Simulation summary

We ran r2SCAN on RbBeBF6 in No. 6 and found that its net magnetic moment μ is 0.0 μB/atom.
When Ti4MoNi3 in Cmmm is calculated with r2SCAN, the V/N is 14 Å3/atom.
When Li3IrO3 in P42/mnm is calculated with r2SCAN, the heat of formation is -1.6 eV/atom.
We ran r2SCAN on Mo7C2 in Cmc21 and found that its ΔE vs. competing phases is 97 meV/atom, its E_coh per atom is 6.06 eV/atom and its N(EF) is 0.60 per eV per atom.
We ran r2SCAN on Mn2CaGeN4 in No. 7 and found that its heat of formation is -0.6 eV/atom.
We ran r2SCAN+U on TiGeO2 in P63/mmc and found that its volumetric mass density is 4.09 g/cm³, its ΔE vs. competing phases is 287 meV/atom and its N(EF) is 0.24 per eV per atom.
When Cu4MgSc (210) in No. 216 is calculated with r2SCAN, the surface energy σ is 1.7 J m-2.
When SnGeSi2 in No. 122 is calculated with r2SCAN, the heat of formation is 0.1 eV/atom.
When ZnCo2Ti in No. 225 is calculated with r2SCAN, the V/N is 12 Å3/atom.
We ran r2SCAN+rVV10 on BiFr5H2 in No. 140 and found that its heat of formation is -0.3 eV/atom.
When FeCuC in P-3m1 is calculated with r2SCAN, the heat of formation is 0.1 eV/atom.
When RuCoSr3O6 in No. 15 is calculated with r2SCAN+U, the net magnetic moment μ is 0.0 μB/atom.